rev-vdW-DF2 run on copper tungsten sulfide, free-standing 2D crystal, +2% biaxial strain in its plane finished: E_strained − E_unstrained = 6.141 meV per atom, mean normal membrane stress (tension positive) = 1.116 N/m
HSE06@PBE run on 4H-ZnS [P63mc], -1.6% biaxial strain in the (0001) plane finished: calculated minimum direct band gap = 3.218 eV; vs experiment: unstrained ZnS (4H, P63mc): band gap 3.85 eV
DFT (PBEsol) run on In6PNAs4 [Pmm2], -1.2% biaxial strain in the (001) plane finished: longest As–X distance (X = first-shell neighbor) = 2.650 Å, lattice strain perpendicular to the (001) planes = 1.425 %
SevenNet-l3i5 (machine-learned potential) run on PtRu₉ [P6̄m2] finished: mean atomic volume = 14.2 Å³/atom
r2SCAN meta-GGA run on HgCdSe₂ [Cm] finished: mean atomic volume = 29.2 Å³/atom
DFT (PBE) run on AgPd₂V₂Sb₄ [I4/mmm] finished: highest spin moment of any atom = 2.580 μ_B
DFT-LDA run on Cd₂SeTe [P4/nmm], started as Pmn21 finished: mean density of states in a window of roughly ±0.2 eV centred on EF = 0.379 states/eV per atom
DFT-LDA run on TiTaN₂ [P4/mmm], +0.8% biaxial strain in the (001) plane finished: mean atomic volume = 9.9 Å³/atom
HSEsol run on CuF2, sheet finished: highest spin moment of any atom = 0.804 μ_B
SevenNet-0 (machine-learned potential) run on TaTiW2 [P2/m] finished: min. optical phonon freq. at Γ (imag. as negative) = 62.54 1/cm
TPSS run on indium(III) antimonide [C2/m] finished: calculated band gap = 0.00 eV; vs experiment: InSb (cubic, F-43m): band gap 0.18 eV (300 K)
WC run on AlYLa₂O₆ [P3m1] finished: directionally averaged hole effective mass (harmonic mean) = 4.002 m₀